At the rev-vdW-DF2 level, TaBr$_{5}$ on Si-terminated TaSi$_{2}$(10$\bar{1}$2) with 11.8 preadsorbed Si atoms per nm² (surface cell area 1.53 nm²) shows a closest Ta(ads)–Si(surf) contact of 2.60 Å, a closest Br(ads)–Si(surf) contact of 2.41 Å and a max. Ta-Br bond length (adsorbate) of 2.82 Å.